Calculated properties

Q: What does r2SCAN meta-GGA give for hcp hafnium (P6₃/mmc, no. 194)?
A: The DOS within ~0.2 eV of E_F is 0.668 states/eV per atom.

Task: estimate the vdW-DF result for Nb₅Se₄ (I4/m, no. 87).
Answer: DOS within ~0.2 eV of E_F 0.553 states/eV per atom

Task: estimate the rSCAN result for SrCaCr₂Bi₄ (P4mm, no. 99) (remark: not the ground state; doubtful).
Answer: DOS within ~0.2 eV of E_F 0.397 states/eV per atom

Q: What does WC give for LaPd (Cmcm)?
A: The DOS within ~0.2 eV of E_F is 0.753 states/eV per atom and the ⟨v_F⟩ is 4.949 10⁵ m/s.

Q: What does rVV10 give for Ge₂Ga₂S₅ (P3̄m1, no. 164)?
A: The DOS within ~0.2 eV of E_F is 0.080 states/eV per atom.

Q: What does AM05 give for Ni₂CuSn (F4̄3m, no. 216)?
A: The DOS within ~0.2 eV of E_F is 0.558 states/eV per atom and the ⟨v_F⟩ is 6.139 10⁵ m/s.

Task: estimate the rSCAN result for Ti₄C₃N (R3̄m, no. 166).
Answer: DOS within ~0.2 eV of E_F 0.195 states/eV per atom

Q: What does GGA-PBEsol give for rock-salt TiN (Fm-3m) (+2% biaxial strain in the (110) plane)?
A: The DOS within ~0.2 eV of E_F is 0.420 states/eV per atom, the ⟨v_F⟩ is 7.018 10⁵ m/s, the strain energy E_s is 13.71 meV per atom and the avg. in-plane stress (+ = tension) is 11.53 GPa.